First-principles data

When F6 Fe2 Li1 (P321) is calculated with r2SCAN meta-GGA, the formation energy per atom is -2.68 eV/atom.

We ran r²SCAN+rVV10 on Cd1 K1 Li1 Te2 (I-4m2) and found that its formation energy per atom is -0.99 eV/atom.

We ran r2SCAN meta-GGA on Lu4O5S (C2/m) and found that its formation energy per atom is -3.59 eV/atom.

When Er1 H1 Te1 (P63/mmc) is calculated with DFT (PBE), the formation energy per atom is -1.07 eV/atom.

We ran r2SCAN meta-GGA on Cu1 Mn1 Te4 W1 (P-42c) and found that its formation energy per atom is -0.13 eV/atom.

When Be2 Br2 C1 O3 (P321) is calculated with r²SCAN+rVV10, the formation energy per atom is -1.64 eV/atom.

When K5AgO2I2 (Pbam) is calculated with r2SCAN meta-GGA, the formation energy per atom is -1.36 eV/atom.

When Ge1 Si1 (R-3m) is calculated with r2SCAN meta-GGA, the formation energy per atom is 0.01 eV/atom.

We ran r2SCAN meta-GGA on Sc4CSb2 (I4/mmm) and found that its formation energy per atom is -0.99 eV/atom.

When Cl1 O8 Pr3 Si2 (C2/c) is calculated with r2SCAN meta-GGA, the formation energy per atom is -3.45 eV/atom.

When Ga1 Tc2 U1 (Fm-3m) is calculated with DFT (PBE), the formation energy per atom is -0.13 eV/atom.

We ran r2SCAN meta-GGA on Mo1 O6 Rb1 Ta1 (Ima2) and found that its formation energy per atom is -2.59 eV/atom.

We ran r2SCAN meta-GGA on Mn2 Na1 O6 Y1 (R32) and found that its formation energy per atom is -2.48 eV/atom.

When Ag2 I4 Zn1 (I-42m) is calculated with HSEsol, the formation energy per atom is -0.52 eV/atom.

When URuGe (Pnma) is calculated with r2SCAN meta-GGA, the formation energy per atom is -0.54 eV/atom.

We ran HSE06 hybrid DFT on Al1 F4 Li1 (Pnc2) and found that its formation energy per atom is -3.50 eV/atom.